CsRhCdH6 (space group P312) by r²SCAN shifted to the HSE06 gap => energy at which direct absorption first reaches 1 per micrometre 4.15 eV, calculated absorption edge offset above E$_g$ 0.76 eV, energy at which direct absorption first reaches 10 per micrometre 4.43 eV, direct absorption coefficient at 589 nm 0.00 per μm, ideal PCE at 0.5 μm absorber thickness (direct transitions only) 0.0 %
tetragonal AlVO$_4$ (space group I$\bar{4}$) by r²SCAN shifted to the HSE06 gap => energy at which direct absorption first reaches 1 per micrometre 5.18 eV, calculated absorption edge offset above E$_g$ 0.17 eV, energy at which direct absorption first reaches 10 per micrometre 5.21 eV, direct absorption coefficient at 589 nm 0.00 per μm, ideal PCE at 0.5 μm absorber thickness (direct transitions only) 0.0 %
Rb2LiGeBr5 (space group Cmc21) by r²SCAN+rVV10 shifted to the HSE06 gap => energy at which direct absorption first reaches 1 per micrometre 3.57 eV, calculated absorption edge offset above E$_g$ 0.32 eV, energy at which direct absorption first reaches 10 per micrometre 4.36 eV, direct absorption coefficient at 589 nm 0.00 per μm, ideal PCE at 0.5 μm absorber thickness (direct transitions only) 0.9 %
triclinic C$_4$H$_{22}$Cl$_3$O$_{10}$Pr (space group P$\bar{1}$) by r²SCAN+rVV10 shifted to the HSE06 gap (remark: 4f levels left out) => energy at which direct absorption first reaches 1 per micrometre 7.06 eV, calculated absorption edge offset above E$_g$ 0.35 eV, energy at which direct absorption first reaches 10 per micrometre 7.75 eV, direct absorption coefficient at 589 nm 0.00 per μm, ideal PCE at 0.5 μm absorber thickness (direct transitions only) 0.0 %